DFT results

Crystal; Space group; Case; Method; Result
Pb2HgS2Te; P3m1; -; PBEsol; formation enthalpy -0.30 eV/atom
W2C; No. 60; (001)-plane biaxial strain: -0.8%; PBE; "maximum first-shell bond length around carbon 2.123 Å; strain along the (001) plane normal 0.677 %"
Sn3GeSi2; No. 156; (10-10)-plane biaxial strain: +1%; GFN1-xTB (tight binding); volume per atom 28.0 Å³/atom
CaIn2Si2; No. 99; +3% (001) biaxial strain, out-of-plane dimension fixed; PBEsol; "mean nearest-neighbour (NN) spacing 2.808 Å; minimum first-shell coordination distance d_min of Si 2.717 Å; maximum first-shell bond length around silicon 3.264 Å"